Calculated properties

Task: estimate the r2SCAN+rVV10 result for a surface Mg atom (bonded to 6 O; 1.1 Å below the surface's top heavy atom; one of 12 alike) of (111) facet of MgO, hydroxylated to 13.1 bridging OH per nm².
Answer: shortest bond length Mg-O 2.01 Å and longest bond length Mg-O 2.10 Å